Computed values

crystal  case  functional  remark  result
solid Ag(C8H23Si3)(C11H20N2) (C8H23Si3 has SMILES CC[Si-]([Si](C)(C)C)[Si](C)(C)C, C11H20N2 has SMILES CC(C)(C)n1[c-][n+](C(C)(C)C)cc1)  molecular crystal, SG P-1, 2 f.u./primitive cell  rev-vdW-DF2  this method missed its lab check on differences between like compounds; melting and decomposition are ignored; this method overstates metal-organics' vapor pressures, on average over tenfold; a very soft mode may overstate the entropy and pressure; this functional's sublimation energies depend on the pseudopotentials  log10(p_vap/Pa) at 25 °C -7.2; log10(p_vap/Pa) at 125 °C -0.5; log10(p_vap/Pa) at 175 °C 1.8; log10(p_vap/Pa) at 225 °C 3.5; temperature at which the vapour pressure of the solid reaches 1 Torr 458 K
solid Ga2(C5H10N)2H4 (C5H10N has SMILES C1CC[N-]CC1)  molecular crystal, SG P21/c, 2 f.u./primitive cell  rev-vdW-DF2  this method missed its lab check on differences between like compounds; melting and decomposition are ignored; this method overstates metal-organics' vapor pressures, on average over tenfold; this functional's sublimation energies depend on the pseudopotentials  log10(p_vap/Pa) at 25 °C -1.3; log10(p_vap/Pa) at 50 °C 0.0; log10(p_vap/Pa) at 100 °C 2.2; log10(p_vap/Pa) at 150 °C 3.7; temperature at which the vapour pressure of the solid reaches 1 Torr 372 K